crystal, symmetry, case, functional, remark, substitution energy E_sub [eV]
monoclinic cadmium tin bromide Cd₂SnBr₆, C2/m, "Al substitutional on Cd, substituted fraction x = 1/8", rVV10, doubtful: the cell may not be fully relaxed, 0.9
orthorhombic PtSi, -, "Mo substitutional on Pt, substituted fraction x = 1/16", MACE-MPA-0 (machine-learned potential), -, 0.9
MAX-phase GaTi₂C, -, "O substitutional on C, substituted fraction x = 1/8", DFT-HSE06, -, -3.2
YPtAg2, I4/mmm, "In substituting for Ag, 1 in 18", BEEF-vdW, doubtful: it includes the strain energy of another functional's geometry, 0.1
zinc-blende GaAs, F4̄3m, "Cl substitutional on As, substituted fraction x = 1/27", DFT-r2SCAN, doubtful, 1.6
Cu3AsS4, P-43m, "Ta substituting for As, 1 in 4", DFT-HSE06, doubtful: it includes the strain energy of another functional's geometry, -3.3
monoclinic palladium niobium sulfide PdNb₂S₆, C2/m, "Bi substitutional on S (site 2 of 3), substituted fraction x = 1/18", r²SCAN+D3(BJ), -, 2.1
orthorhombic ordered CdS₀.₂₅Se₀.₇₅, Pmm2, "Cl substitutional on S, substituted fraction x = 1/4", SevenNet-l3i5 (machine-learned potential), -, -0.5
stannite Cu2CdSiTe4, I-42m, "Mn substituting for Cu, 1 in 8", DFT-HSE06, doubtful: it includes the strain energy of another functional's geometry, 0.5
LaPdAgAl2, Cmme, "Zn substituting for Al (5-fold site), 1 in 12", PET-OMat-S (machine-learned potential), -, 0.6
rhombohedral Hf₂V₃Fe intermetallic, R3̄m, "Ta substitutional on Hf, substituted fraction x = 1/8", DFT-HSE06, doubtful: it includes the strain energy of another functional's geometry, -0.4
D03 Fe3Ga, Fm-3m, "Co substituting for Fe (next to 8 Fe), 1 in 24", BEEF-vdW, doubtful: it includes the strain energy of another functional's geometry, 0.1
tetragonal BiLa₂SbTe₂, P4̄m2, "Mn substitutional on Bi, substituted fraction x = 1/4", r²SCAN+rVV10, doubtful, 1.4
trigonal Al₄Ga₂N₃P₃, P3m1, "Sn substitutional on P (next to 4 Ga), substituted fraction x = 1/12", DFT (LDA), doubtful: it includes the strain energy of another functional's geometry, 2.3
PtAu2Sn3, R-3c, "In substituting for Sn, 1 in 12", DFT-HSE06, -, -0.2
tetragonal titanium aluminum nitride TiAlN₂, I4̄2d, "Zn substitutional on Al, substituted fraction x = 1/8", DFT (LDA), -, 1.6